Computed values

- regular Al–O bond near the interface between amorphous InGaZn4O7 and amorphous Al2O3 on top of it, 2.9 Å into the amorphous Al2O3 from interface 1, total charge 0, reaction: Al-O + H2O → Al-OH + H-O: HISS (remark: one path at one site in one model; the bonds that change differ from those named; more than one step, with one saddle converged; not checked against measurements) forward energy barrier 1.23 eV, E_a,rev 0.92 eV